Calculated properties

1. InPd$_{4}$Sb$_{3}$(1 0 0) slab (space group Imm2, no. 44), d$_{slab}$ = 8.1 Å: r2SCAN meta-GGA D(E) averaged from about 0.2 eV below to about 0.2 eV above E$_{F}$ 0.563 states/eV per atom
2. Cr$_{5}$Mn, thin film exposing the (100) face, around 13 Å thick, {100} surface in the parent cubic setting, substitutional Mo on the outermost Cr sites: DFT (PBEsol) D(E) averaged from about 0.2 eV below to about 0.2 eV above E$_{F}$ 0.935 states/eV per atom